DFT results

a-HfO2 (6.7 OH/nm²), reaction O-H* + SiMe2(C2H4CF3)(NMe2) → O-SiMe2(C2H4CF3)* + HNMe2 (SiMe2(C2H4CF3)(NMe2) = (dimethylamino)dimethyl(3,3,3-trifluoropropyl)silane), 1.19 nm² surface unit cell, gas-phase pressure of 10 Pa; transition-state theory on optB88-vdW//r2SCAN+rVV10 (remark: r2SCAN+rVV10 missed its lab check on sticking probabilities; a higher saddle may lie on the way; an upper limit; one patch of a glass that a learned potential made); activation energy for reaction out of the adsorbed state from the Arrhenius equation at 250 °C: 0.91 eV; log10 of the rate constant from the adsorbed state in s⁻¹ at 250 °C: 3.4; log10 of the reaction probability at 250 °C: -4.3
bare TiN(100) slab, reaction Ru(tmm)(CO)3 → Ru(tmm)(CO)2* + CO* (Ru(tmm)(CO)3 = tricarbonyl(trimethylenemethane)ruthenium) at a full inhibitor layer of benzaldehyde (bound by benzaldehyde → benzaldehyde*; 2.2 per nm²), less one molecule per cell,, 1.78 nm² supercell; r2SCAN+rVV10 (remark: not checked against measurements; a higher saddle may lie on the way; from a constrained structure, not a true saddle); energy of the transition state with respect to the separated reactants: -0.34 eV; energy barrier with respect to the adsorbed state: 0.70 eV; ΔE‡ shift of the TS level by the inhibitor (inhibited − uninhibited, best site on each): 0.43 eV
bare W(110), reaction [C6H5N]H* + SiH3(NiPr2) → [C6H5N]SiH3* + HNiPr2 (SiH3(NiPr2) = (diisopropylamino)silane) at a full inhibitor layer of aniline (bound by aniline → C6H6N* + ½ H2; 2.7 per nm²), 1.48 nm² cell, gas at 10 Pa; transition-state theory on rev-vdW-DF2//r2SCAN+rVV10 (remark: not checked against measurements; an unconfirmed saddle; other bonds change too; the true top may be higher; with estimated vibrations); log10 of the rate constant from the adsorbed state in s⁻¹ at 250 °C: 7.6
SiOCH model surface of methylated a-SiO2 (2.8 Si-CH3/nm², 1.4 OH/nm²), reaction OH* + Si(nBu)(OH)3 → C4H11O3Si* + H2O (Si(nBu)(OH)3 = butyltrihydroxysilane), 1.45 nm² surface unit cell, gas-phase pressure of 10 Pa; transition-state theory on optB88-vdW//r2SCAN+rVV10 (remark: r2SCAN+rVV10 missed its lab check on sticking probabilities; one patch of a glass that a learned potential made; the slab may have a lower form); log10 of the net rate per site in s⁻¹ at 150 °C, for this reaction in the absence of competing ones: -6.4; log10 of the net rate per site in s⁻¹ at 250 °C, for this reaction in the absence of competing ones: -5.8; log10 of the net rate per site in s⁻¹ at 350 °C, for this reaction in the absence of competing ones: -5.5; log10 of the net rate per site in s⁻¹ at 450 °C, for this reaction in the absence of competing ones: -5.2